Simulation summary

crystal  symmetry  case  theory  remark  result
Σ3(778̄)/(1̄1̄4)[11̄0] asymmetric tilt GB in bcc Mo  -  -  PBEsol + Landauer transport  the same calculation in r2SCAN missed its lab check  specific resistance 0.697 fΩ m²; mean electron reflection probability (incident from the (77-8) grain) 46.4 %; mean electron reflection probability (incident from the (-1-14) grain) 47.1 %; Landauer conductance per area 0.6708 ×10¹⁵ S/m²
β-Si3N4(0001) with 6.0 OH and 6.0 NH per nm²  -  reaction O-H* + HfCl4 → O-HfCl3* + HCl at a full inhibitor layer of (dimethylamino)trimethylsilane (bound by SiMe3(NMe2) + H* → SiC3H9* + C2H7N; 2.0 per nm²), 1.50 nm² cell  rev-vdW-DF2//r²SCAN+rVV10  not checked against measurements; from a constrained structure, not a true saddle; the slab has a lower form  transition-state energy (relative to the separated reactants) 1.09 eV; activation barrier (from the adsorbed state) 1.34 eV; shift of the transition-state energy by the inhibitor (inhibited less uninhibited surface, each at its best site) 0.79 eV
interstitial H in non-crystalline In-Zn oxide of metal ratio In:Zn = 2:1  -  q = -1, H attached to an O that binds In at 2.25 Å, 2.26 Å and 2.39 Å, with the second-nearest O 1.77 Å from H  r2SCAN  a learned potential made the glass; this method's wavenumbers just missed their lab check  harmonic O-H stretch wavenumber 3273 cm-1; O-H bond length 0.988 Å; Bader charge of H 0.61 e
reaction Si₂H₄(g) + e⁻ → Si₂H₃⁺(g) + H(g) + 2e⁻  -  parent molecule: disilene  PBE0-D3(BJ)//ωB97X-D3(BJ)  not checked against measurements  thermochemical threshold energy at 0 K 10.81 eV
Ti(N(CH3)2)3Cp adsorbed on Al-terminated γ-TiAl(110)  -  -  RPBE//rev-vdW-DF2  the same calculation in rev-vdW-DF2 missed its lab check  formation energy (against Ti(N(CH3)2)3Cp(g)) 0.54 eV; formation energy (against Ti(s), CH4(g), NH3(g) and H2(g)) 12.36 eV
unimolecular decomposition of GeOI₂(g) to GeI₂(g) and O(g)  -  -  r²SCAN-D4//ωB97X-D3(BJ)  not checked against measurements  bond dissociation energy at 0 K 3.68 eV
isolated slab with 6 metal-atom layers built from bulk P42/nmc ZrO₂ in the (101) orientation  -  bare slab with 2 La replacing Zr in the second cation layer and 1 oxygen vacancy per 45 Å² in-plane cell, indices in the 3.6 × 3.6 × 5.2 Å basis  r²SCAN on r²SCAN+rVV10 geometries  the same calculation in r2SCAN+rVV10 missed its lab check; the doped film is only metastable; the doped film is only metastable with the dopants in the middle  segregation energy from the film's middle (negative if favorable) -0.417 eV per La
monoclinic ZrO₂  -  interstitial F atom next to an interstitial H atom, charge +1, spin 1/2, about C1 symmetry, nucleus: Zr with 7 O at 2.05 to 2.28 Å, 4.29 Å from the atom with the most spin  PBEsol on HSE06 geometries  the isotropic part is numerically unsure by about 3 MHz; the isotropic part lacks core polarization  isotropic ⁹¹Zr hyperfine coupling a -9.51 MHz
clean m-HfO₂(1̄11)  -  surface Hf atom (bonded to 6 O, and to Cl of the adsorbate; 1.3 Å below the adsorbate-free surface's top heavy atom; one of 2 alike) beside reacted Cl2 (split into Cl (on O) and Cl (on Hf)), 0.76 nm⁻² coverage  r²SCAN+rVV10  other products may be lower  shortest bond length Hf-O 2.04 Å; longest bond length Hf-O 2.21 Å; bond length Hf-Cl (to the adsorbate) 2.55 Å
(2,4-dimethylpentadienyl)(ethylcyclopentadienyl)ruthenium adsorbed on bare α-MoO3(010)  -  0.77 intact molecules per nm²  HSE06-D3//r²SCAN+rVV10  not checked against measurements; the program warned about an electronic state; electrons probably enter the slab's conduction band, so it's sensitive to the cell and method  adsorption energy (negative if bound) -0.49 eV
amorphous multicomponent oxide with In, Ga and Zn cations in a mole ratio of 3:1:2  -  O atom (bonded to 2 In and 1 Ga at 1.81 to 2.14 Å), pristine structure from quench run 6  r²SCAN with semicore states  such values missed their lab check; a learned potential made the glass  quadrupole coupling C_Q of ¹⁷O 5.23 MHz
subsurface interstitial B under the Pt(111) surface  -  2.1 B atoms/nm², most stable site up to 2.15 Å deep  rev-vdW-DF2  this method missed its lab check on pure metals  absorption energy (B taken from gaseous BH3 minus 3/2 H2, negative if exothermic) -2.06 eV; energy relative to B on the surface -0.45 eV
AlN  -  C-for-N substitution next to a N monovacancy, charge +1, spin 1/2, about Cs symmetry, nucleus: Al with 4 N at 1.89 Å, 3.13 Å from the atom with the most spin  HSE06  -  quadrupole coupling eQVzz/h of ²⁷Al -0.90 MHz; field-gradient asymmetry η 0.01; net spin on the atom (in its Voronoi cell) 0.005 electrons; net s spin on the atom (in its PAW sphere) 0.001 electrons; net p spin on the atom (in its PAW sphere) -0.001 electrons
H-adatom-decorated Fe_Mo in isolated 1L 2H-MoS₂  -  -  r²SCAN+rVV10 with spin–orbit coupling  such values missed their lab check  transition level above valence band (0/-1) 1.26 eV; transition level below conduction band (0/-1) 0.47 eV; transition level relative to the vacuum level (0/-1) -4.86 eV; transition level above valence band (-1/-2) 2.56 eV; transition level below conduction band (-1/-2) -0.83 eV; transition level relative to the vacuum level (-1/-2) -3.57 eV
NiGe  Pnma  slip by [010] on (001), between atomic planes 1.00 Å apart, axes b < a < c  PBEsol on r²SCAN geometries  not checked against measurements  unstable stacking fault energy (relaxed only along the normal) 1553 mJ/m²
the reaction AlF2I* → AlFI* + F* on Al/Co-terminated CoAl(110)  -  -  harmonic transition-state theory on RPBE//rev-vdW-DF2  a pose with a barely broken bond is lower  log10 of the forward rate constant in s⁻¹ (200 °C) 6.2; log10 of the forward rate constant in s⁻¹ (300 °C) 7.4; log10 of the forward rate constant in s⁻¹ (400 °C) 8.2
methylated amorphous SiO2 (a model of SiOCH), with 2.8 Si-CH3 and 1.4 OH per nm²  -  tetrakis(dimethylamido)titanium adsorbed, 1.45 nm² cell  rev-vdW-DF2//r²SCAN+rVV10  not checked against measurements; one patch of a glass that a learned potential made; the slab may have a lower form  molecular adsorption energy (negative if bound) -0.88 eV
gas-phase reaction TaI5 + H2S → TaI4(SH) + HI  -  -  ωB97M(2)//PBE0-D3(BJ)  not checked against measurements; the barrier from the reactants' complex may be much higher  activation enthalpy at 298 K (one step, from separated reactants) 25.0 kJ/mol
Ir  Fm3̄m  isolated 1.16 nm thick (100) slab, 6 layers of atoms, upper face decorated with ordered oxygen adatoms (6.7 nm⁻²), J ∥ [011], T = 300 K  r2SCAN  not checked against measurements  ballistic conductance per width 18.7 G₀/nm; ballistic conductance per cross-sectional area 1.26 ×10¹⁵ S/m²; ratio to the bulk's ballistic conductance per area 0.626; ratio to the bulk's conductivity (at the same constant relaxation time) 0.397; ratio to the clean film's ballistic conductance (along the same crystal direction) 0.740
Au₂Bi  Fd3̄m  at the r2SCAN equilibrium geometry  PBEsol  -  product ρλ of resistivity and mean free path (constant mean free path) 24.6 ×10⁻¹⁶ Ω m²
gas-phase dissociation SnMe(OMe)3⁺ → Sn(OMe)3 + CH3⁺  -  -  ωB97M-V//ωB97X-D3(BJ)  not checked against measurements  dissociation energy at 0 K 3.67 eV
strontium-doped tetragonal HfO₂ (space group P42/nmc) with Sr on 3.12% of its cation sites and compensating vacancies on 1.56% of its O sites  -  epitaxially strained to the (001) plane of the polar phase at -3% biaxial strain, in its own lowest-energy orientation, single Hf₃₁SrO₆₃ SQS  r²SCAN+rVV10  this method missed its lab check; the tetragonal cell is distorted, and is tetragonal only on average  energy relative to the polar Pca21 film 21.5 meV per formula unit
the gas-phase reaction In(NH2)(NMe2)2 → In(NMe2)2 + NH2  -  -  a collision-limit estimate on CCSD(T)//PBE0-D3(BJ)  not checked against measurements; the program warned about an electronic state  log10 of an upper bound on the high-pressure rate constant in s⁻¹ (200 °C) -14.7; log10 of an upper bound on the high-pressure rate constant in s⁻¹ (300 °C) -9.1; log10 of an upper bound on the high-pressure rate constant in s⁻¹ (400 °C) -5.1
interstitial O₂ molecule in amorphous In-Ga-Zn oxide (In:Ga:Zn = 1:3:6)  -  site next to a void, relaxing at q = 0 to triplet O₂ with no O–metal bonds, Fermi level at the CBM, referenced to gas-phase O₂  HSE06 (relaxed in HSE06)  a learned potential made the glass; not checked against measurements, and a related check on crystals missed; without dispersion; one site in one model  formation energy (charge 0) 0.39 eV; formation energy (charge -1) 0.05 eV; formation energy (charge -2) -0.68 eV